Crystal & Symmetry & Case & Theory & Remark & Result \\
\hline
bixbyite indium oxide & No. 206 & missing indium atom neighboring fluorine at the oxygen position, at the In site with 6 O neighbors (average distance 2.19 Å), spin moment 1 μB in the -1 charge state and 0 μB in the -2 charge state & DD-r2SCAN & one charge is never the lowest (negative U); such values missed their lab check & E_opt (vertical), electron photoionization to the conduction band from charge -2 2.44 eV \\
m-hafnium oxide & - & missing oxygen atom neighboring aluminum at the hafnium position, 3-coordinate O site, mean O–Hf bond length 2.08 Å, spin-only moments 1 μB (charge 0) and 0 μB (charge -1), charge -1 in a higher-lying local minimum & DFT-HSE06 & such energies were too low in their lab check & E_opt (vertical), electron photoionization to the conduction band from charge -1 1.97 eV \\
HfZrO4 & Pc & Sc on Hf's site next to a vacancy of O, on the O site with 2 Hf + 1 Zr neighbours at a mean 2.11 Å, net spin 1 μB at charge -2 and 0 μB at charge -3, in a metastable form at charge -2 & DD-r2SCAN & the pair isn't bound at some charges; such values missed their lab check & E_opt (vertical), electron photoionization to the conduction band from charge -3 1.66 eV \\
hexagonal La2O3 & P-3m1 & Sn on La's site, net spin 0 μB at charge +1 and 1 μB at charge 0, in a metastable form at charge 0 & DFT-HSE06 & one charge is never the lowest (negative U); such energies were too low in their lab check & E_opt (vertical), electron photoionization to the conduction band from charge 0 3.93 eV \\
beta-Ga2O3 & C2/m & Li on Ga's site next to a vacancy of O, on the O site with 3 Ga neighbours at a mean 1.91 Å and the Ga site with 6 O neighbours at a mean 2.00 Å, net spin 1 μB at charge -1 and 0 μB at charge -2, in a metastable form at charge -2 & HISS & one charge is never the lowest (negative U); such values missed their lab check & E_opt (vertical), electron photoionization to the conduction band from charge -2 3.30 eV \\